Calculated properties

When the WOF₄/CH₃OH thermal ALD process for W on W(110) (doses: 10 Pa for 2 s then 100 Pa for 10 s, with 5 s purges) is calculated with a mean-field microkinetic model on rev-vdW-DF2 (worse than guessing on published processes) (remark: this model missed its lab check; saturation is unsure, as dense layers rebuild the surface; no growth of W; that may be false, as this functional puts deposition too far uphill), the net W growth per cycle (400 °C) is 0.0083 atoms/nm².